{"formula": "wurtzite AlN", "case": "yttrium–beryllium defect pair (Y_{Al}–Be_{Al}), lowest-energy configuration for each charge state", "xc": "DD-r²SCAN", "remark": "its two charges lie on unlike sites or axes; not checked against measurements", "transition level above valence band (0/-1) [eV]": 1.67, "pressure coefficient of the transition level's height above the valence band (0/-1) [meV/GPa]": 10, "pressure coefficient of the transition level's depth below the conduction band (0/-1) [meV/GPa]": 34}
{"formula": "YAG (Y3Al5O12)", "sg": "Ia-3d, #230", "case": "argon in an interstitial position", "xc": "r²SCAN with HSE06 band edges", "remark": "the carriers may be the host's own; a lower state may be missing; the guest may have taken a host atom's site; the host's gap may be too narrow; the carriers probably lie mostly on the host's atoms", "transition level above valence band (+2/0) [eV]": 2.69, "transition level below conduction band (+2/0) [eV]": 3.57}
{"formula": "MgZnSe2", "sg": "P-4m2, #115", "case": "antimony incorporated on the magnesium sublattice, chemically ordered alloy", "xc": "DD-RSH-CAM", "transition level above valence band (+3/+2) [eV]": 0.61, "transition level below conduction band (+3/+2) [eV]": 3.15, "transition level above valence band (+2/+1) [eV]": 1.11, "transition level below conduction band (+2/+1) [eV]": 2.64, "transition level above valence band (+1/0) [eV]": 2.50, "transition level below conduction band (+1/0) [eV]": 1.25}
{"formula": "CuAu-type InGaAs2", "case": "vacancy–silicon defect pair (V_{In}–Si_{In}), ordered alloy, lowest-energy configuration for each charge state", "xc": "DD-r²SCAN", "remark": "the spin is unsure; not checked against measurements", "transition level above valence band (0/-1) [eV]": 0.18, "pressure coefficient of the transition level's height above the valence band (0/-1) [meV/GPa]": -34, "pressure coefficient of the transition level's depth below the conduction band (0/-1) [meV/GPa]": 133}
{"formula": "zinc blende CdTe", "case": "chromium incorporated on the cadmium sublattice, net magnetization 4 μB (q = 0), 5 μB (q = -1)", "xc": "r2SCAN", "remark": "this method missed its lab check", "transition level above valence band (0/-1) [eV]": 1.07, "transition level below conduction band (0/-1) [eV]": 0.10, "measured": "CdTe (F-43m): defect level above the valence band = 1.3 eV (for Cr, single acceptor (0/-))"}
{"formula": "ZB InP", "case": "phosphorus–carbon defect pair (P_{In}–C_{P}), lowest-energy configuration for each charge state", "xc": "r2SCAN", "transition level above valence band (+1/0) [eV]": 0.96, "pressure coefficient of the transition level's height above the valence band (+1/0) [meV/GPa]": 35, "pressure coefficient of the transition level's depth below the conduction band (+1/0) [meV/GPa]": 51}
{"formula": "zinc blende GaP", "sg": "F-43m, #216", "case": "silver incorporated on the gallium sublattice", "xc": "DD-RSH-CAM", "remark": "less sure for a partly filled d or f shell", "transition level above valence band (0/-1) [eV]": 0.60, "transition level below conduction band (0/-1) [eV]": 1.72, "transition level above valence band (-1/-2) [eV]": 1.05, "transition level below conduction band (-1/-2) [eV]": 1.26}
{"formula": "substitutional phosphorus on the sulfur sublattice of an unsupported 2H-WS2 monolayer at 4% tensile biaxial strain", "xc": "r²SCAN+rVV10 with spin–orbit coupling", "remark": "such values missed their lab check", "transition level above valence band (0/-1) [eV]": 0.47, "transition level below conduction band (0/-1) [eV]": 0.51, "transition level relative to the vacuum level (0/-1) [eV]": -5.20}
{"formula": "4H-SiC", "case": "vanadium incorporated on the silicon sublattice next to a silicon antisite on the carbon site, lowest-energy configuration for each charge state", "xc": "r2SCAN", "remark": "not checked against measurements", "transition level above valence band (0/-1) [eV]": 1.93, "pressure coefficient of the transition level's height above the valence band (0/-1) [meV/GPa]": 9, "pressure coefficient of the transition level's depth below the conduction band (0/-1) [meV/GPa]": -7}
{"formula": "CuAu-ordered GaAlAs2", "case": "tellurium incorporated on the arsenic sublattice, chemically ordered alloy", "xc": "DD-RSH-CAM + a hydrogenic model with r²SCAN's band mass", "remark": "not converged with the cell's size; this method missed its lab check", "transition level above valence band (+1/0) [eV]": 2.00, "transition level below conduction band (+1/0) [eV]": 0.02}
{"formula": "HfO2", "sg": "Pca21, #29", "case": "vacancy–yttrium defect pair (V_{O}–Y_{Hf}), lowest-energy configuration for each charge state", "xc": "r2SCAN", "remark": "not checked against measurements", "transition level above valence band (+1/0) [eV]": 3.06, "pressure coefficient of the transition level's height above the valence band (+1/0) [meV/GPa]": -6, "pressure coefficient of the transition level's depth below the conduction band (+1/0) [meV/GPa]": 17}
{"formula": "ceria (CeO2)", "sg": "Fm-3m", "case": "interstitial Fe", "xc": "r²SCAN with HSE06 band edges", "remark": "a lower state may be missing; less sure for a partly filled d or f shell; r2SCAN misplaces the host's 4f levels; the host's gap may be too narrow", "transition level above valence band (+4/+3) [eV]": 0.93, "transition level below conduction band (+4/+3) [eV]": 2.70, "transition level above valence band (+3/+2) [eV]": 1.41, "transition level below conduction band (+3/+2) [eV]": 2.22, "transition level above valence band (+2/+1) [eV]": 1.92, "transition level below conduction band (+2/+1) [eV]": 1.70}
{"formula": "alpha-Al2O3", "sg": "R-3c", "case": "C on O's site next to a vacancy of O, net spin 1 μB at charge -1 and 0 μB at charge -2, in a metastable form at charge -2", "xc": "HSE06", "transition level above valence band (-1/-2) [eV]": 5.42, "transition level below conduction band (-1/-2) [eV]": 2.69}
{"formula": "diamond cubic Si", "sg": "Fd-3m, #227", "case": "tellurium–selenium defect pair (Te_{Si}–Se_{Si}), net magnetization 1 μB (q = +1), 0 μB (q = 0)", "xc": "HSE06", "remark": "depends on the cell's size", "transition level above valence band (+1/0) [eV]": 1.05, "transition level below conduction band (+1/0) [eV]": 0.09}
{"formula": "an extra Mo atom in amorphous TeO2", "case": "mean over cells' lowest sites", "xc": "r2SCAN", "remark": "not checked against measurements; a learned potential made the glass; a charge between them is left out, as it didn't stay on the guest", "transition level above valence band (+5/0) [eV]": 1.34}
{"formula": "GaAlSb2", "sg": "P-4m2, #115", "case": "germanium incorporated on the antimony sublattice, chemically ordered alloy", "xc": "r²SCAN+rVV10 with HSE06 band edges + a hydrogenic model with r²SCAN's band mass", "remark": "spin-orbit coupling matters here, and is left out; this method missed its lab check", "transition level above valence band (0/-1) [eV]": 0.02, "transition level below conduction band (0/-1) [eV]": 1.07}
{"formula": "B-Nb2O5", "case": "lithium incorporated on the niobium sublattice", "xc": "HSE06", "remark": "the host's gap is unsure", "transition level above valence band (+1/-1) [eV]": 1.54, "transition level below conduction band (+1/-1) [eV]": 2.54}
{"formula": "HfZrO4", "sg": "Pc, #7", "case": "lanthanum–carbon defect pair (La_{Hf}–C_{O}), ordered alloy, lowest-energy configuration for each charge state", "xc": "HSE06", "remark": "the pair may not be bound; its two charges lie on unlike sites or axes; not checked against measurements", "transition level above valence band (-1/-3) [eV]": 3.76, "pressure coefficient of the transition level's height above the valence band (-1/-3) [meV/GPa]": 24, "pressure coefficient of the transition level's depth below the conduction band (-1/-3) [meV/GPa]": -14}
{"formula": "monoclinic As2Se3", "sg": "P21/c, #14", "case": "gold incorporated on the arsenic sublattice, 4e Wyckoff site, 3 Se neighbours, mean distance 2.43 Å", "xc": "HSE06", "remark": "spin-orbit coupling matters here, and is left out; less sure for a partly filled d or f shell", "transition level above valence band (-1/-2) [eV]": 1.49, "transition level below conduction band (-1/-2) [eV]": 0.55}
{"formula": "Mg3CdTe4", "sg": "P-43m, #215", "case": "chlorine in an interstitial position, chemically ordered alloy", "xc": "DD-RSH-CAM", "remark": "a lower state may be missing; spin-orbit coupling matters here, and is left out; the guest may have taken a host atom's site; this method missed its lab check", "transition level above valence band (+1/-1) [eV]": 1.18, "transition level below conduction band (+1/-1) [eV]": 2.17}
{"formula": "beta-Ga2O3", "case": "vacancy–fluorine defect pair (V_{Ga}–F_{O}), mean bond lengths 1.84 Å to the 4 O neighbours of the Ga site and 1.91 Å to the 3 Ga neighbours of the O site, net magnetization 1 μB at charge -1 and 0 μB at charge -2, metastable configuration of charge -1", "xc": "HSE06", "transition level above valence band (-1/-2) [eV]": 1.54, "transition level below conduction band (-1/-2) [eV]": 2.67}
{"formula": "rhombohedral BaTiO3", "sg": "R3m", "case": "Ni on Ba's site", "xc": "HSE06", "remark": "less sure for a partly filled d or f shell; the host's gap is unsure; this method missed its lab check", "transition level above valence band (+2/+1) [eV]": 0.42, "transition level below conduction band (+2/+1) [eV]": 3.74, "transition level above valence band (+1/0) [eV]": 1.41, "transition level below conduction band (+1/0) [eV]": 2.75, "transition level above valence band (0/-1) [eV]": 3.24, "transition level below conduction band (0/-1) [eV]": 0.92}
{"formula": "cubic BAs", "sg": "F-43m", "case": "As on B's site next to As on B's site, in its lowest form at each charge", "xc": "HSEsol", "remark": "not checked against measurements", "transition level above valence band (+1/0) [eV]": 0.95, "pressure coefficient of the transition level's height above the valence band (+1/0) [meV/GPa]": -2, "pressure coefficient of the transition level's depth below the conduction band (+1/0) [meV/GPa]": -5}
{"formula": "an extra Sn atom in hydrogenated amorphous silicon carbonitride (SiCN:H) with 21% H", "case": "mean over cells' lowest sites", "xc": "HSE06 on r²SCAN geometries", "remark": "not checked against measurements; the glass is a bond-switching model; the guest binds to a flaw of the glass in some cells; charge or spin leaves the guest in some cells; a charge between them is left out, as it didn't stay on the guest", "transition level above valence band (+4/+2) [eV]": 0.44}
{"formula": "bixbyite In2O3", "sg": "Ia-3", "case": "Te on O's site, net spin 1 μB at charge +1 and 0 μB at charge 0", "xc": "DD-r²SCAN", "remark": "one charge is never the lowest (negative U)", "transition level above valence band (+1/0) [eV]": 2.53, "transition level below conduction band (+1/0) [eV]": 0.99}
{"formula": "B4C", "sg": "Cm", "case": "interstitial Pt", "xc": "HSE06", "remark": "a lower state may be missing; spin-orbit coupling matters here, and is left out; less sure for a partly filled d or f shell; the host's gap may be too narrow; this method missed its lab check", "transition level above valence band (+2/+1) [eV]": 0.41, "transition level below conduction band (+2/+1) [eV]": 3.39, "transition level above valence band (+1/0) [eV]": 0.88, "transition level below conduction band (+1/0) [eV]": 2.93, "transition level above valence band (0/-2) [eV]": 3.09, "transition level below conduction band (0/-2) [eV]": 0.72}
{"formula": "HfSiO4", "sg": "I41/amd", "case": "Nb on Si's site", "xc": "DD-RSH-CAM", "remark": "less sure for a partly filled d or f shell; this method missed its lab check", "transition level above valence band (+1/0) [eV]": 5.72, "transition level below conduction band (+1/0) [eV]": 3.17, "transition level above valence band (0/-1) [eV]": 6.71, "transition level below conduction band (0/-1) [eV]": 2.18, "transition level above valence band (-1/-4) [eV]": 7.78, "transition level below conduction band (-1/-4) [eV]": 1.12}
{"formula": "periclase (MgO)", "case": "hafnium incorporated on the magnesium sublattice, net magnetization 0 μB (q = +2), 1 μB (q = +1)", "xc": "HSE06", "transition level above valence band (+2/+1) [eV]": 5.56, "transition level below conduction band (+2/+1) [eV]": 0.98}
{"formula": "zinc-blende ZnS", "sg": "F-43m", "case": "Pb on Zn's site", "xc": "DD-RSH-CAM", "remark": "spin-orbit coupling matters here, and is left out", "transition level above valence band (+2/+1) [eV]": 1.17, "transition level below conduction band (+2/+1) [eV]": 2.92, "transition level above valence band (+1/0) [eV]": 1.70, "transition level below conduction band (+1/0) [eV]": 2.39}
{"formula": "wurtzite ZnO", "case": "bismuth incorporated on the zinc sublattice, net magnetization 0 μB (q = +3), 1 μB (q = +2)", "xc": "HISS", "remark": "this method missed its lab check", "transition level above valence band (+3/+2) [eV]": 0.65, "transition level below conduction band (+3/+2) [eV]": 2.81}
{"formula": "β-Si3N4", "sg": "P63/m, #176", "case": "carbon incorporated on the silicon sublattice", "xc": "r²SCAN with HSE06 band edges + a polaron self-interaction correction", "remark": "the host's gap may be too narrow", "transition level above valence band (+1/0) [eV]": 0.80}
{"formula": "Al4Sb3As", "sg": "P-43m", "case": "Ni on Al's site, an ordered alloy", "xc": "HSE06", "remark": "spin-orbit coupling matters here, and is left out; less sure for a partly filled d or f shell; a charge may not be stable; this method missed its lab check", "transition level above valence band (-1/-2) [eV]": 1.33, "transition level below conduction band (-1/-2) [eV]": 0.09}